First-principles data

With PBE+U, we obtain for Rb2Ni3TiF12 (space group R-3m, no. 166) an E_f of -2.92 eV/atom. Calculations on AlB2N3 (space group Cmcm, no. 63) with DFT (LDA) (remark: doubtful: it includes the strain energy of another functional's geometry) yield an E_f of -1.18 eV/atom.